Computed values

Compound	System	Theory	Remark	Lowest principal elastic dipole moment at charge +2 and EF = Ev (positive sign: defect expands the lattice) [eV]	Intermediate principal value of the elastic dipole tensor (positive = expansive) for charge state +2, Fermi level at the VBM [eV]	Largest principal elastic dipole component, q = +2, Fermi level referenced to and set at the VBM (positive sign for lattice dilation) [eV]
ferroelectric orthorhombic HfO2	interstitial Ta atom, minimum-energy geometry along the jump path	r2SCAN	depends on the cell's size; a rival form or path lies close; the supercell may bias an open shell's anisotropy; not checked against measurements	19.9	26.8	30.0